Calculated properties

WVN2 (P63/mmc), +3.6% axial strain in the [11-20] direction by PBE → mean density of states in a window of roughly ±0.2 eV centred on E_F 0.298 states/eV per atom, E(ε) − E(0) 20.60 meV atom⁻¹, uniaxial stress σ (positive in tension) 18.86 GPa
body-centered cubic Ta, shear strain of +1.12% between the [110] and [001] directions by revPBE → mean density of states in a window of roughly ±0.2 eV centred on E_F 1.368 states/eV per atom, ⟨v_F⟩ 5.761 10⁵ m/s, E(ε) − E(0) 0.464 meV atom⁻¹, shear stress σ_s 0.814 GPa
dhcp Al (P63/mmc), at 1.5 gigapascals by LDA → mean density of states in a window of roughly ±0.2 eV centred on E_F 0.396 states/eV per atom, ⟨v_F⟩ 13.02 10⁵ m/s
Mg3Ag4In (R-3m), +1% biaxial strain parallel to (0001) by PBE → mean density of states in a window of roughly ±0.2 eV centred on E_F 0.255 states/eV per atom
Heusler FeCo2Ge (Fm-3m) by PBE (remark: doubtful) → mean density of states in a window of roughly ±0.2 eV centred on E_F 0.715 states/eV per atom, spin polarization around the Fermi energy -45.88 %
TaWGe2Si2 (Amm2) by r2SCAN → mean density of states in a window of roughly ±0.2 eV centred on E_F 0.232 states/eV per atom
Co3CuIn2 (P-6m2), at 12 gigapascals by PBEsol → mean density of states in a window of roughly ±0.2 eV centred on E_F 1.429 states/eV per atom, spin polarization around the Fermi energy -69.86 %, maximum site-projected spin moment 1.177 Bohr magnetons
CoAu2Cu (C2/m), shear strain of +6.75% between the [100] and [010] directions by PBEsol → mean density of states in a window of roughly ±0.2 eV centred on E_F 1.016 states/eV per atom, ⟨v_F⟩ 2.620 10⁵ m/s, spin polarization around the Fermi energy -72.49 %, maximum site-projected spin moment 1.724 Bohr magnetons, E(ε) − E(0) 9.490 meV atom⁻¹, shear stress σ_s 3.104 GPa